DFT results

r2SCAN + harmonic transition-state theory gives a silicon dangling bond back-bonded to three silicon atoms near the interface of HfSiO4 with Si(001) (0.6 Å into the Si from interface 1, the upper (001) face of Si against HfSiO4, total charge -1, reaction: Si-H + H in a bond of the channel → bare Si + H2) (remark: one path at one site in one model; the bonds that change differ from those named; only H's modes are counted; no tunnelling; the same calculation in HSE06 missed its lab check) a KIE (k_H/k_D) of the forward reaction at 125 °C of 3.5, a KIE (k_H/k_D) of the forward reaction at 400 °C of 2.2, a hydrogen/deuterium rate ratio of the back reaction at 125 °C of 3.8 and a hydrogen/deuterium rate ratio of the back reaction at 400 °C of 2.6. r2SCAN + harmonic transition-state theory predicts that a Si dangling bond bonded to two O atoms and one Si atom near the interface between SiO2 and Si(111) (1.4 Å into the amorphous SiO2 from interface 1, total charge 0, reaction: Si-H → H in one of that atom's back bonds) (remark: one path at one site in one model; only H's modes are counted; no tunnelling; the same calculation in HSE06 missed its lab check) has a KIE (k_H/k_D) of the forward reaction at 125 °C of 1.7, a KIE (k_H/k_D) of the forward reaction at 400 °C of 1.5, a hydrogen/deuterium rate ratio of the back reaction at 125 °C of 1.4 and a hydrogen/deuterium rate ratio of the back reaction at 400 °C of 1.4. r2SCAN + harmonic transition-state theory predicts that an O vacancy near the interface of SiO2 on the polar faces of GaN (1.1 Å into the amorphous SiO2 from interface 2, the N face, (000-1), of GaN against SiO2, total charge 0, reaction: Si-Si + H2 → Si-H + H-Si) (remark: one path at one site in one model; only H's modes are counted; no tunnelling; not checked against measurements) has a KIE (k_H/k_D) of the forward reaction at 125 °C of 1.7, a KIE (k_H/k_D) of the forward reaction at 400 °C of 1.9, a hydrogen/deuterium rate ratio of the back reaction at 125 °C of 3.0 and a hydrogen/deuterium rate ratio of the back reaction at 400 °C of 2.1.